Simulation summary

Formula  Symmetry  Functional  Volume per atom [Å³ per atom]
Cu₇Pt₁₂Pd₁₂Ir  P4/mmm  DFT-r2SCAN  14
Si4SeS7  Cccm  r2SCAN+rVV10  25